Calculated properties

When Zr3Hf3N4O6 in Cm is calculated with r2SCAN, the unit cell dimension a is 10.53 Å, the lattice parameter b is 4.045 Å and the unit cell dimension c is 10.60 Å.
We ran PBE on Si-site In (In_{Si}) in ordered Sn0.5Si0.5O2 in C2221 (1 of 4 replaced) and found that its unit cell dimension a is 7.455 Å, its lattice parameter b is 7.706 Å, its unit cell dimension c is 7.744 Å, its average nearest-neighbor distance at the 4-coordinate dopant site is 2.056 Å and its volumetric strain based on volume per atom is 6.170 %.
We ran PBE on orthorhombic calcium stannate and found that its unit cell dimension a is 5.755 Å, its lattice parameter b is 7.997 Å, its unit cell dimension c is 5.577 Å, its mass per unit volume is 5.351 g cm⁻³, its mean nearest-neighbour distance is 2.144 Å and its minimum nearest-neighbour distance is 2.095 Å. In the lab, it shows a = 3.92 Å (perovskite, on the paper's own axes) and a density of 5.572 g/cm³ (perovskite type, X-ray cell volume).
We ran PBEsol on NiRu2 in P-3m1 and found that its unit cell dimension a is 2.631 Å and its unit cell dimension c is 6.296 Å.
When lutetium nitride in I4/mmm ((001) biaxial strain, ε∥ = -0.8%) is calculated with PBEsol, the unit cell dimension a is 3.296 Å and the unit cell dimension c is 4.714 Å.
When Sn4GeS3Te2 in R3m is calculated with PBEsol, the unit cell dimension a is 4.159 Å, the unit cell dimension c is 51.18 Å, the mass per unit volume is 5.841 g cm⁻³, the mean nearest-neighbour distance is 2.859 Å and the minimum nearest-neighbour distance is 2.797 Å.
We ran PBE on ZnHgSSe in R3m (at a (0001) biaxial strain of +3%, indices referred to the ordered structure's axes) and found that its unit cell dimension a is 4.229 Å and its unit cell dimension c is 20.22 Å.
When C-site B (B_{C}) in NbZrCN in R3m (dopant: B, 25%) is calculated with PBEsol, the unit cell dimension a is 3.197 Å, the unit cell dimension c is 15.74 Å, the average nearest-neighbor distance at the 6-coordinate dopant site is 2.268 Å and the volumetric strain based on volume per atom is 1.191 %.